Calculated properties

hexagonal CdTe, +3% equibiaxial strain in (11$\bar{2}$0), other strain components zero
functional: SevenNet-l3i5 (machine-learned potential)
energy difference ΔE with respect to the unstrained lattice: 15.15 meV/atom
average of the two in-plane principal stresses (tension taken as positive): 2.041 GPa

MgSc$_2$HfN$_4$ (space group #10), ε = +3% along [100], all other strain components zero
functional: r2SCAN meta-GGA
energy difference ΔE with respect to the unstrained lattice: 13.11 meV/atom
applied uniaxial stress (σ > 0 for tension): 12.11 GPa

Ti$_3$Si$_4$C$_7$ (space group #160), (10$\bar{1}$0)-plane biaxial strain: +2%
functional: PET-OMat-S (machine-learned potential)
energy difference ΔE with respect to the unstrained lattice: 11.10 meV/atom
average of the two in-plane principal stresses (tension taken as positive): 7.369 GPa

SiO$_2$ (space group #182), uniaxial [0001] strain of +1.6%
functional: r2SCAN meta-GGA
energy difference ΔE with respect to the unstrained lattice: 2.861 meV/atom
applied uniaxial stress (σ > 0 for tension): 3.696 GPa

In$_5$N$_2$PAs$_2$ (space group #160), (0001)-plane biaxial strain: +1.6%
functional: PET-OMAD-S (machine-learned potential)
energy difference ΔE with respect to the unstrained lattice: 4.497 meV/atom
average of the two in-plane principal stresses (tension taken as positive): 1.986 GPa

Mg$_3$Zn$_2$O$_5$ (space group #139), under +5.4% shear between [001] and [100]
functional: PET-MAD-S 1.6+D3(BJ) (machine-learned potential)
energy difference ΔE with respect to the unstrained lattice: 10.38 meV/atom
shearing stress: 6.600 GPa

Bi$_4$Te$_3$S$_3$ (space group #31), under +0.75% shear between [010] and [100]
functional: PET-OMAD-S+D3(BJ) (machine-learned potential)
remark: doubtful: it relaxed to a cell whose proportions differ from the given one's by over 8%
energy difference ΔE with respect to the unstrained lattice: 0.066 meV/atom
shearing stress: 0.101 GPa

C15 NbCo$_2$, uniaxial [111] strain of +2%
functional: SevenNet-0 (machine-learned potential)
energy difference ΔE with respect to the unstrained lattice: 2.492 meV/atom
applied uniaxial stress (σ > 0 for tension): 3.092 GPa

MgZnTe$_2$ (space group #160), (0001)-plane biaxial strain: +0.75%
functional: DFT (PBEsol)
energy difference ΔE with respect to the unstrained lattice: 0.609 meV/atom
average of the two in-plane principal stresses (tension taken as positive): 0.570 GPa

MgPb$_3$Sn$_2$Se$_6$ (space group #156), under +3.6% shear between [11$\bar{2}$0] and [1$\bar{1}$00]
functional: PET-OMAD-S (machine-learned potential)
energy difference ΔE with respect to the unstrained lattice: 2.614 meV/atom
shearing stress: 0.867 GPa

Na$_2$TaBiO$_6$ (space group #146), +1.6% equibiaxial strain in (10$\bar{1}$0), other strain components zero
functional: r2SCAN meta-GGA
energy difference ΔE with respect to the unstrained lattice: 6.190 meV/atom
average of the two in-plane principal stresses (tension taken as positive): 4.825 GPa

SrCaY2Au4Zn4 (space group C2/m), -2.4% biaxial strain in the (001) plane
functional: HSE06 hybrid DFT
energy difference ΔE with respect to the unstrained lattice: 7.644 meV/atom
average of the two in-plane principal stresses (tension taken as positive): -2.179 GPa